Compound  Symmetry  Case  Functional  Remark  Result
tetragonal MoSi2 (molybdenum disilicide)  I4/mmm  Hf substituting for Mo at the (110) stacking fault, R = 1/4[1-11]  PBEsol on r2SCAN geometries  not checked against measurements  E_seg at the site nearest the fault plane, negative for binding -0.182 eV; ΔE_seg (most favorable site near the fault, negative = segregation favored) -0.218 eV
amorphous multicomponent oxide with In, Ga and Zn cations in a mole ratio of 1:2:1  -  Zn atom (neighbours O at 1.84, 1.92 and 1.93 Å; nearest metal Ga at 3.06 Å; 2.03 Å from the defect) at an O vacancy (charge +1; the missing O was bonded to 1 In, 1 Ga and 1 Zn; nearest metals Ga at 1.9 Å, Zn at 2.0 Å, In at 2.9 Å, Ga at 3.1 Å and Ga at 3.2 Å)  HSE06 on r2SCAN geometries  not checked against measurements; a learned potential made the glass; the isotropic part lacks core polarization; this form is never the stable one in HSE06  a_iso(⁶⁷Zn) 44.2 MHz; ⁶⁷Zn hyperfine principal value (smallest in magnitude) 37.4 MHz; principal ⁶⁷Zn hyperfine coupling constant of intermediate magnitude 39.4 MHz; principal value of A(⁶⁷Zn) with the largest magnitude 55.7 MHz
amorphous InGaZnO4 of low density (5.24 g/cm³)  -  O atom (bonded to 1 In and 2 Zn at 1.90 to 2.01 Å), defect-free, quenched sample 6  r2SCAN  such values missed their lab check; a learned potential made the glass  C_Q (e²qQ/h) of ¹⁷O 5.76 MHz; electric-field-gradient (EFG) asymmetry η 0.65
wurtzite GaN  P63mc  interstitial Fe, charge +3, spin 5/2, about C3v symmetry, nucleus: Ga with 4 N at 1.84 to 2.15 Å and 1 Fe at 2.43 Å, 2.43 Å from the atom with the most spin, mean of 3 alike  HSE06  the isotropic part lacks core polarization  principal value of A(⁶⁹Ga) closest to zero -19.5 MHz; intermediate-magnitude principal value of the ⁶⁹Ga hyperfine tensor -20.3 MHz; largest-magnitude principal value of the ⁶⁹Ga hyperfine tensor -21.2 MHz